First-principles data

According to r2SCAN+rVV10 with HSE06 band edges, Li incorporated on the Cd sublattice (Li(Cd)) in tetragonal KCdSb (P4/nmm) (Δμ at the growth limit of lowest defect ΔHf) has a formation energy at the VBM for charge state 0 of -0.03 eV and a formation energy at the VBM for charge state -1 of 0.01 eV.